Simulation summary

Compound & Space group & Functional & Result \\
\hline
Sr2AgAu & P21/m & r²SCAN & electric field gradient (EFG) V$_{zz}$ at silver nuclei 5.66 ×10²¹ V/m²; EFG asymmetry parameter η at the Ag site 0.76 \\
Ba-Zn-Al-Sn compound BaZn$_2$AlSn & I4mm & r²SCAN & electric field gradient (EFG) V$_{zz}$ at tin nuclei 2.60 ×10²¹ V/m²; EFG asymmetry parameter η at the Sn site 0.00 \\
titanium tin antimonide Ti$_{10}$Sn$_3$Sb$_3$ & P$\bar{6}$2m & r²SCAN & electric field gradient (EFG) V$_{zz}$ at tin nuclei 14.3 ×10²¹ V/m²; EFG asymmetry parameter η at the Sn site 0.69; electric field gradient (EFG) V$_{zz}$ at antimony nuclei -12.7 ×10²¹ V/m²; EFG asymmetry parameter η at the Sb site 0.48; Sb quadrupolar coupling constant C$_Q$ (absolute value) 167 MHz; position of the highest-frequency peak in the antimony NQR spectrum 48.1 MHz \\
Ni-Pd-Zn compound NiPd$_3$Zn & C2/m & r²SCAN & electric field gradient (EFG) V$_{zz}$ at nickel nuclei 1.69 ×10²¹ V/m²; EFG asymmetry parameter η at the Ni site 0.05; Ni quadrupolar coupling constant C$_Q$ (absolute value) 6.61 MHz; position of the highest-frequency peak in the nickel NQR spectrum 3.31 MHz; electric field gradient (EFG) V$_{zz}$ at zinc nuclei 2.04 ×10²¹ V/m²; EFG asymmetry parameter η at the Zn site 0.47 \\
CuAl5Po8 & C2 & r2SCAN+rVV10 & electric field gradient (EFG) V$_{zz}$ at copper nuclei -0.46 ×10²¹ V/m²; EFG asymmetry parameter η at the Cu site 0.27; Cu quadrupolar coupling constant C$_Q$ (absolute value) 2.44 MHz; position of the highest-frequency peak in the copper NQR spectrum 1.23 MHz \\
yttrium iridium gallium silicide Y$_2$Ir$_4$GaSi$_3$ & P$\bar{4}$m2 & r²SCAN & electric field gradient (EFG) V$_{zz}$ at yttrium nuclei 4.25 ×10²¹ V/m²; EFG asymmetry parameter η at the Y site 0.01; electric field gradient (EFG) V$_{zz}$ at gallium nuclei -2.31 ×10²¹ V/m²; EFG asymmetry parameter η at the Ga site 0.00; Ga quadrupolar coupling constant C$_Q$ (absolute value) 9.54 MHz; position of the highest-frequency peak in the gallium NQR spectrum 4.77 MHz \\
cesium copper neptunium selenide Cs$_2$Cu$_2$NpSe$_4$ & C2/m & r2SCAN+rVV10 & electric field gradient (EFG) V$_{zz}$ at cesium nuclei -9.22 ×10²¹ V/m²; EFG asymmetry parameter η at the Cs site 0.02; Cs quadrupolar coupling constant C$_Q$ (absolute value) 0.765 MHz; position of the highest-frequency peak in the cesium NQR spectrum 0.164 MHz; electric field gradient (EFG) V$_{zz}$ at copper nuclei -1.64 ×10²¹ V/m²; EFG asymmetry parameter η at the Cu site 0.50 \\
Y-Zn-Al compound YZnAl & P$\bar{6}$m2 & r²SCAN & electric field gradient (EFG) V$_{zz}$ at aluminum nuclei 2.37 ×10²¹ V/m²; EFG asymmetry parameter η at the Al site 0.00; Al quadrupolar coupling constant C$_Q$ (absolute value) 8.41 MHz; position of the highest-frequency peak in the aluminum NQR spectrum 2.52 MHz \\